Computed values

TmRh3B (Pm-3m), (111) surface, ending in TmRh3 over B and, on the other side, ending in B over TmRh3 / r2SCAN / mean surface energy 2.29 J/m² / mean tensile surface stress averaged over directions 1.7 N/m